PET-OMat-S (machine-learned potential) predicts that CuAgZnSnS4 (space group P21) has a cell volume per atom of 22.0 Å³/atom.
hybrid DFT (HSE06) gives substitutional sulfur on the selenium site (SSe) in ordered PbSe0.5Te0.5 (space group Pmm2) (1-in-8 replacement) (remark: doubtful: it includes the strain energy of another functional's geometry) a ΔE_sub of 0.22 eV.
DFT (r2SCAN) predicts that substitutional nitrogen on the oxygen site (NO) in Hf2Zr2C3O (space group R-3m) (1-in-4 replacement) has a DOS near EF (about ±0.4 eV) of 0.259 states/eV per atom.
DFT (PBEsol) predicts that a (001)-oriented surface of Nb2W2Mo3 (space group C2/m) (21.1 Å thick layer) has a DOS near EF (about ±0.2 eV) of 0.628 states/eV per atom.
optB86b-vdW predicts that CdSnAsSb (space group R3m) has a computed VBM–CBM gap of 0.00 eV.
HISS predicts that a neutral vacant tin site (VSn) in Cd2SnGeAs4 (space group I-42m) (32-site supercell) has a DOS near EF (about ±0.4 eV) of 0.297 states/eV per atom.
DFT (r2SCAN) predicts that a (001)-oriented surface of RhGa4 (space group P-421c) (6.5 Å thick layer) has an average nearest-neighbour interatomic distance of 2.486 angstrom, a z_max − z_min of the slab's atomic positions of 5.383 angstrom and a shortest interatomic distance d_min of 2.457 angstrom.
hybrid DFT (HSE06) gives Y2NiSi3 (space group P6/mmm) a DOS near EF (about ±0.4 eV) of 0.300 states/eV per atom.
MS2 gives GeSiC3 (space group Imm2) (remark: doubtful: it includes the strain energy of another functional's geometry) a formation energy from the elements of 0.51 eV atom⁻¹.
MACE-MPA-0 (machine-learned potential) predicts that the (100) surface of LuHOSe (space group P21/m) (10.1 Å film) has a surface formation energy of 0.48 J/m2.
DFT (PBEsol) predicts that GaAl7P4As4 (space group Cm) has a formation energy from the elements of -0.48 eV atom⁻¹.
r2SCAN+D3(BJ)-ATM predicts that a neutral vacant arsenic site (VAs) (site 2 of 3) in Ga7P2As5 (space group I-4m2) (28-atom supercell, elemental reference states) (remark: doubtful: it includes the strain energy of another functional's geometry) has a formation enthalpy of 3.42 eV.